Simulation summary

We ran r2SCAN+rVV10 on initially bare ZrN(100), after replacing 4.8 N per nm² by 3 Cl each (0.84 nm² cell) (remark: a rebuilt layer, which a real surface needn't reach) and found that its work function is 4.79 eV and its change in work function from the unmodified surface is 2.51 eV.
We ran PBEsol on rescaled r2SCAN geometries on an unsupported nanowire of diameter 0.45 nm with its axis along [100], made of diplatinum silicide (Pt₂Si) in I4/mmm (4 atoms per repeat, as Pt2Si2) (remark: this method missed its lab check on elements' work functions) and found that its work function is 5.07 eV.